Computed values

At the harmonic transition-state theory on optB88-vdW//rev-vdW-DF2 level, dissociation of adsorbed Ru(CF$_3$C(O)CC(CF$_3$)O) into Ru* and CF$_3$C(O)CC(CF$_3$)O* on Ru(0001) (remark: the same calculation in rev-vdW-DF2 missed its lab check on barriers; the saddle has no imaginary mode on a rigid slab) shows a log10 of the forward rate constant in s⁻¹ at 200 °C of 7.3, a log10 of the forward rate constant in s⁻¹ at 300 °C of 8.3, a log10 of the forward rate constant in s⁻¹ at 400 °C of 9.1 and a log10 of the reverse reaction rate per site in s⁻¹ at unit coverages and 300 °C of 8.7.
At the harmonic transition-state theory on optB88-vdW//rev-vdW-DF2 level, the reaction Rh(C2H4)2(Cp)* → Rh(cyclo[CCHCHCHCH])(C2H4)2* + H* on Rh(111) precovered with 1.9 (Cp) per nm² (1.57 nm² cell) (remark: the same calculation in rev-vdW-DF2 missed its lab check on clean surfaces' barriers; may be too fast, as any rise to the separated fragments isn't counted) shows a log10 of the forward rate constant in s⁻¹ at 200 °C of 9.4, a log10 of the forward rate constant in s⁻¹ at 300 °C of 10.0 and a log10 of the forward rate constant in s⁻¹ at 400 °C of 10.5.
According to harmonic transition-state theory on r2SCAN+rVV10//rev-vdW-DF2, *BH$_2$Br → *BHBr + *H over Mo(321) (remark: the same calculation in rev-vdW-DF2 missed its lab check on barriers) has a log10 of the forward rate constant in s⁻¹ at 200 °C of 7.6, a log10 of the forward rate constant in s⁻¹ at 300 °C of 8.6, a log10 of the forward rate constant in s⁻¹ at 400 °C of 9.3, a log10 of the reverse reaction rate per site in s⁻¹ at unit coverages and 300 °C of 7.7 and a log10 of the reactive sticking coefficient at 300 °C of 0.0.